| Compound | Space group | Method | Valence-band spin splitting [meV] | Coefficient α of the SOC-induced valence-band spin splitting [eV Å] | Magnitude of the conduction-band spin splitting [meV] | Spin-splitting coefficient α for conduction electrons [eV Å] |
|---|---|---|---|---|---|---|
| C16H10N4O8Zn2 | P21/c | r2SCAN + spin-orbit coupling | 0.00 | 0.00 | 0.00 | 0.00 |